First-principles data

Within DFT (r2SCAN), vanadium replacing Cr (site 3 of 7) in Mo3Cr13 (#38) (on 1 of 26 sublattice sites) is found to have a density of states within about 0.4 eV of the Fermi energy of 0.691 states/eV per atom.

Within DFT (PBEsol), Au5In (#123) is found to have a density of states within about 0.4 eV of the Fermi energy of 0.334 states/eV per atom.

Within DFT (r2SCAN), Sr2Ir4CuSb3 (#115) is found to have a density of states within about 0.4 eV of the Fermi energy of 0.482 states/eV per atom.

Within mBEEF, a neutral Co vacancy defect (VCo) in La7YCo3 (#143) (33 atoms per supercell) is found to have a density of states within about 0.4 eV of the Fermi energy of 1.160 states/eV per atom.

Within DFT (LDA), neutral Sr on the Zn site (SrZn) (4-fold site) in Sr2Zn3SnGe4 (#115) (30 atoms per supercell) is found to have a density of states within about 0.4 eV of the Fermi energy of 0.293 states/eV per atom.

Within DFT (PBEsol), Ga replacing Ni (GaNi) (site 3 of 3) in Pt2PdNi3 (#5) (on 1 of 18 sublattice sites) is found to have a density of states within about 0.4 eV of the Fermi energy of 1.420 states/eV per atom, an electron spin polarization in an energy window around EF of -44.85 %, a total magnetic moment per cell of 16.76 μB and a maximum site-projected spin moment of 0.812 μB.

Zr6MnSn2 (#189) was studied in optB88-vdW, where its density of states within about 0.4 eV of the Fermi energy equals 1.070 states/eV per atom.

Within MS-PBEl, Bi substituting for Ta in 3R-TaSe2 (R3m) (11.1% Bi) is found to have a density of states within about 0.4 eV of the Fermi energy of 0.536 states/eV per atom.

ZrNb5N6 (#187) was studied in DFT (PBEsol), where its density of states within about 0.4 eV of the Fermi energy equals 0.251 states/eV per atom.

A neutral In vacancy defect (VIn) in IrInO4 (#13) (24 atoms per supercell) was studied in DFT (r2SCAN), where its density of states within about 0.4 eV of the Fermi energy equals 0.588 states/eV per atom.

A neutral C interstitial (C_i) in La3InO3 (#12) (28 atoms per supercell) was studied in BEEF-vdW (remark: doubtful), where its density of states within about 0.4 eV of the Fermi energy equals 0.296 states/eV per atom.

Within DFT (r2SCAN), a neutral Sr interstitial in Sr2AuAl7 (P4mm) (40-atom cell) is found to have a density of states within about 0.4 eV of the Fermi energy of 0.280 states/eV per atom.

Au replacing Co (AuCo) in CoNi3Al4 (#47) (on 1 of 4 sublattice sites) was studied in hybrid DFT (HSE06), where its density of states within about 0.4 eV of the Fermi energy equals 0.267 states/eV per atom, its electron spin polarization in an energy window around EF equals -12.60 %, its total magnetic moment per cell equals 5.531 μB and its maximum site-projected spin moment equals 1.579 μB.

Within DFT (PBEsol), TiMoSi (P31m) is found to have a density of states within about 0.4 eV of the Fermi energy of 0.828 states/eV per atom.

Within DFT (PBEsol), Ru substituting for Rh in PdRh2Se4 (Fd-3m) (12.5% Ru) is found to have a density of states within about 0.4 eV of the Fermi energy of 0.543 states/eV per atom.

Within DFT (LDA), a neutral Y vacancy defect (VY) in Y2GaSi2 (#127) (30 atoms per supercell) is found to have a density of states within about 0.4 eV of the Fermi energy of 0.403 states/eV per atom.

Nb2Al (I4/mcm) was studied in hybrid DFT (HSE06), where its density of states within about 0.4 eV of the Fermi energy equals 0.528 states/eV per atom.

A neutral Ge vacancy defect (VGe) (5-fold site) in SrZn4Ge3 (#123) (32 atoms per supercell) was studied in r2SCAN+SOC, where its density of states within about 0.4 eV of the Fermi energy equals 0.217 states/eV per atom.

Cu3Sn (#194) was studied in MS-B86bl, where its density of states within about 0.4 eV of the Fermi energy equals 0.257 states/eV per atom.

Sn replacing Ge (SnGe) in LaPd2GeSb (#67) (on 1 of 6 sublattice sites) was studied in DFT (r2SCAN), where its density of states within about 0.4 eV of the Fermi energy equals 0.414 states/eV per atom.

Within hybrid DFT (HSE06), Ni15RhAl16 (#225) is found to have a density of states within about 0.4 eV of the Fermi energy of 0.285 states/eV per atom.

A neutral K-on-Cs antisite in Cs2KCdF6 (C2/m) (30-atom cell) was studied in DFT (r2SCAN), where its density of states within about 0.4 eV of the Fermi energy equals 0.558 states/eV per atom.

Within hybrid DFT (HSE06), a neutral Ag interstitial (Ag_i) in Ag11CuSn3Sb (#25) (32 atoms per supercell) is found to have a density of states within about 0.4 eV of the Fermi energy of 0.212 states/eV per atom.

Within hybrid DFT (HSE06), a neutral Ba vacancy defect (VBa) (site 3 of 3) in Ba3LaS4 (#13) (32 atoms per supercell) is found to have a density of states within about 0.4 eV of the Fermi energy of 0.213 states/eV per atom.

Within hybrid DFT (HSE06), a neutral Ni-on-Ti antisite in TiNi2Ga (P4/mmm) (32-atom cell) is found to have a density of states within about 0.4 eV of the Fermi energy of 0.449 states/eV per atom.

TaPtS2Se2 (#156) was studied in vdW-DF-cx, where its density of states within about 0.4 eV of the Fermi energy equals 0.308 states/eV per atom.

Within optB88-vdW, CoPtNi3Al3 (#99) is found to have a density of states within about 0.4 eV of the Fermi energy of 0.674 states/eV per atom.

A neutral Zn-on-Nb antisite (site 2 of 5) in Nb14WZn (P4/mmm) (32-atom cell) was studied in r2SCAN+SOC, where its density of states within about 0.4 eV of the Fermi energy equals 0.970 states/eV per atom.

Within SG4, a neutral Cu-on-Al antisite (site 4 of 4) in CuAl7 (P4/mmm) (32-atom cell) is found to have a density of states within about 0.4 eV of the Fermi energy of 0.363 states/eV per atom.

Neutral Pd on the Zn site (PdZn) in MgPd2Zn (#139) (32 atoms per supercell) was studied in DFT (PBEsol), where its density of states within about 0.4 eV of the Fermi energy equals 0.242 states/eV per atom.

Ta substituting for Y in Y2HfN3 (I4/mmm) (1 in 10) was studied in r2SCAN-L, where its density of states within about 0.4 eV of the Fermi energy equals 0.209 states/eV per atom.

Cl replacing Se (ClSe) (site 3 of 3) in Sb4Se3 (#12) (on 1 of 18 sublattice sites) was studied in TM, where its density of states within about 0.4 eV of the Fermi energy equals 0.222 states/eV per atom.